First-principles data

crystal; space group; system; functional; result; lab value
Ge1 Hg1 Na2 S4; #121; -; PBEsol; theoretical min. direct gap 1.510 eV; -
C7H4BrNO; #4; under an applied pressure of 1 GPa; GW (G0W0@PBEsol); theoretical min. direct gap 4.847 eV; -
O3 Pb1 Zr1; #11; -; B1WC; theoretical min. direct gap 4.036 eV; -
C4H6N4O3Se2; P-1; -0.8% biaxial strain in the (100) plane; HISS; theoretical min. direct gap 4.637 eV; -
Cu1 Na1 Se1; #67; +2% biaxial (001) strain at constant perpendicular cell length; WC; theoretical min. direct gap 1.979 eV; -
C5H5FIN; P21/m; at 3 GPa; HSE06+D3; theoretical min. direct gap 2.887 eV; -
Sb1 Se2; #5; -; LDA; theoretical min. direct gap 0.699 eV; -
Ru4Si3Ge; R3; -1.2% uniaxial strain along [1-100]; HSE06; "theoretical min. direct gap 0.815 eV; strain energy per atom 1.941 meV per atom; tension-positive uniaxial stress -3.997 GPa"; -
Al2O3; Pbca; -; rev-vdW-DF2; theoretical min. direct gap 5.819 eV; Al2O3 (α (sapphire), R-3c): band gap 8.8 eV
Ag2 Ba1 Ge1 S1 Se3; #8; -0.75% uniaxial deformation along [100]; HSE06; "theoretical min. direct gap 1.674 eV; strain energy per atom 0.085 meV per atom; tension-positive uniaxial stress -0.171 GPa"; -
Lu1 O7 Si2 Y1; #5; -; HSE06; theoretical min. direct gap 6.567 eV; -
Ag3 Cu1 S8 Si2 Zn2; #1; -2% uniaxial deformation along [010]; B1WC; theoretical min. direct gap 2.444 eV; -
Pb3 S1 Se1 Te1; #12; under biaxial strain of +2.4% in the (100) plane; r2SCAN+rVV10; theoretical min. direct gap 0.696 eV; -
Ag1 Au1 S4 Si1 Zn1; #82; -; GW (G0W0@HSE06); theoretical min. direct gap 2.180 eV; -
CaPbMo2O8; I-4; -; HSE06; "theoretical min. direct gap 4.423 eV; hole effective mass (harmonic mean over directions) 1.839 mₑ"; -
Ca2 Cl6 Pb1; #162; -; LAK; theoretical min. direct gap 4.556 eV; -